Calculated properties

formula & space group & functional & result \\
\hline
Zr$_2$ON$_2$ & P1 & r2SCAN & theoretical band gap 2.1 eV \\
AgGaMo2O8 & P-3m1 & r2SCAN & V/N 15 Å^3/atom \\